Calculated properties

According to r2SCAN+rVV10, orthorhombic In5SnBi2 (space group Pbam) has a unscreened plasma energy of free electrons of 6.25 eV, a least unscreened plasma energy over polarisations of 5.76 eV, a lowest plasmon of 11.57 eV, a plasmonic quality −ε1/ε2 at 633 nm of 1.3, a sunlight absorbed by an opaque piece of 16 % and a daylight through a 10 nm film of 12 %.
According to r²SCAN, Y3HfRu4 (space group R-3m) has a unscreened plasma energy of free electrons of 5.86 eV, a least unscreened plasma energy over polarisations of 5.75 eV, a lowest plasmon of 11.77 eV, a sunlight absorbed by an opaque piece of 43 %, a daylight through a 10 nm film of 34 % and a width of hyperbolic range of 0.00 eV.
At the r²SCAN level, CaGaGe (space group P63/mmc) shows a unscreened plasma energy of free electrons of 2.24 eV, a least unscreened plasma energy over polarisations of 1.83 eV, a lowest plasmon of 13.74 eV, a sunlight absorbed by an opaque piece of 49 %, a daylight through a 10 nm film of 22 % and a width of hyperbolic range of 0.00 eV.
At the r²SCAN level, monoclinic Sr2AuGa (space group P21/m) shows a unscreened plasma energy of free electrons of 2.91 eV, a least unscreened plasma energy over polarisations of 1.56 eV, a lowest plasmon of 9.97 eV, a plasmonic quality −ε1/ε2 at 633 nm of 0.51, a sunlight absorbed by an opaque piece of 42 % and a daylight through a 10 nm film of 49 %.
At the r²SCAN level, hexagonal Ru6PdP4 (space group P-6m2) shows a unscreened plasma energy of free electrons of 2.36 eV, a least unscreened plasma energy over polarisations of 2.16 eV, a lowest plasmon of 22.89 eV, a sunlight absorbed by an opaque piece of 43 %, a daylight through a 10 nm film of 21 % and a width of hyperbolic range of 0.00 eV.
At the r²SCAN level, orthorhombic YNiPd (space group Imma) shows a unscreened plasma energy of free electrons of 3.32 eV, a lowest plasmon of 10.31 eV, a plasmonic quality −ε1/ε2 at 633 nm of 0.28, a sunlight absorbed by an opaque piece of 37 %, a daylight through a 10 nm film of 21 % and a width of hyperbolic range of 0.00 eV.
According to r²SCAN, hexagonal Ni2NbAl (space group P63/mmc) has a unscreened plasma energy of free electrons of 2.19 eV, a least unscreened plasma energy over polarisations of 1.92 eV, a lowest plasmon of 15.99 eV, a sunlight absorbed by an opaque piece of 46 %, a daylight through a 10 nm film of 13 % and a width of hyperbolic range of 0.00 eV.
At the r²SCAN level, orthorhombic TaCuZnGa (space group Pmmm) shows a unscreened plasma energy of free electrons of 4.71 eV, a least unscreened plasma energy over polarisations of 4.16 eV, a lowest plasmon of 16.40 eV, a sunlight absorbed by an opaque piece of 51 %, a daylight through a 10 nm film of 32 % and a width of hyperbolic range of 0.00 eV.
At the r²SCAN level, Sr2Au4Al3Sn (space group P-4m2) shows a unscreened plasma energy of free electrons of 4.80 eV, a least unscreened plasma energy over polarisations of 2.18 eV, a lowest plasmon of 11.75 eV, a plasmonic quality −ε1/ε2 at 633 nm of 0.87, a sunlight absorbed by an opaque piece of 30 % and a daylight through a 10 nm film of 29 %.
At the r²SCAN level, orthorhombic Ca3IrIn (space group Fmmm) shows a unscreened plasma energy of free electrons of 3.84 eV, a least unscreened plasma energy over polarisations of 2.88 eV, a lowest plasmon of 10.96 eV, a plasmonic quality −ε1/ε2 at 633 nm of 0.51, a sunlight absorbed by an opaque piece of 41 % and a daylight through a 10 nm film of 38 %.
According to r²SCAN, WRh2Ir (space group Amm2) has a unscreened plasma energy of free electrons of 4.36 eV, a least unscreened plasma energy over polarisations of 4.16 eV, a sunlight absorbed by an opaque piece of 38 %, a daylight through a 10 nm film of 8 %, a width of hyperbolic range of 0.00 eV and a mean interband ε2 from 800 to 2500 nm of 39.
At the r²SCAN level, tetragonal Ba2AuIn (space group P4/mmm) shows a unscreened plasma energy of free electrons of 3.80 eV, a least unscreened plasma energy over polarisations of 3.70 eV, a lowest plasmon of 8.86 eV, a plasmonic quality −ε1/ε2 at 633 nm of 0.79, a sunlight absorbed by an opaque piece of 39 % and a daylight through a 10 nm film of 52 %.
According to r²SCAN, tetragonal Ca2RhAuN (space group P4/mmm) has a unscreened plasma energy of free electrons of 4.96 eV, a least unscreened plasma energy over polarisations of 2.84 eV, a lowest plasmon of 3.16 eV, a width of clear window above plasmon of 0.00 eV, a plasmonic quality −ε1/ε2 at 633 nm of 0.26 and a sunlight absorbed by an opaque piece of 40 %.
At the r²SCAN level, hexagonal LaZnGe (space group P63/mmc) shows a unscreened plasma energy of free electrons of 1.99 eV, a least unscreened plasma energy over polarisations of 1.55 eV, a lowest plasmon of 13.15 eV, a sunlight absorbed by an opaque piece of 50 %, a daylight through a 10 nm film of 28 % and a width of hyperbolic range of 0.00 eV.
At the r2SCAN+rVV10 level, tetragonal Sr2Sn2Bi (space group P4/mbm) shows a unscreened plasma energy of free electrons of 3.42 eV, a least unscreened plasma energy over polarisations of 3.26 eV, a lowest plasmon of 12.14 eV, a plasmonic quality −ε1/ε2 at 633 nm of 0.32, a sunlight absorbed by an opaque piece of 46 % and a daylight through a 10 nm film of 28 %.
According to r²SCAN, tetragonal Fe4Pd5Ag (space group P4/mmm) has a unscreened plasma energy of free electrons of 6.32 eV, a least unscreened plasma energy over polarisations of 5.80 eV, a plasmonic quality −ε1/ε2 at 633 nm of 0.32, a sunlight absorbed by an opaque piece of 34 %, a daylight through a 10 nm film of 23 % and a width of hyperbolic range of 0.00 eV.